DFT results

RbGaH4 (F-43m), +1% biaxial strain in the (111) plane / r2SCAN / total energy per atom referenced to zero strain 0.204 meV per atom / average of the two in-plane principal stresses (tension taken as positive) 0.179 GPa
ZnCu<sub>2</sub> (Fd-3m) / optPBE-vdW / cell volume per atom 13.7 Å3/atom
Hf2ZrTe5Se (Cm) / r²SCAN+D3(BJ) / average distance from Te to its 3 nearest neighbors 2.888 Å
Cd<sub>5</sub>Se<sub>3</sub>Te<sub>2</sub> (Imm2), +0.8% (010) biaxial strain / PET-OMAD-S+D3(BJ) (machine-learned potential) / total energy per atom referenced to zero strain 0.795 meV per atom / average of the two in-plane principal stresses (tension taken as positive) 0.549 GPa
In<sub>2</sub>AlGaSe<sub>4</sub> (C2) / PBEsol / density 4.872 g/cc / average nearest-neighbor distance 2.565 Å / a 11.24 Å / unit cell dimension b 6.067 Å / c 7.077 Å / β (conventional cell) 114.9 deg
Al<sub>2</sub>Ga<sub>3</sub>P<sub>4</sub>Sb (R3m) / PBEsol0+SOC / computed band-gap energy 0.93 eV
PoCl (C2/m), +2.25% (001) biaxial strain / HSE06+D3(BJ) / computed band-gap energy 0.94 eV
ZnMg<sub>3</sub>S<sub>3</sub>Se (R3m) / PBEsol / formation energy per atom -1.20 eV atom⁻¹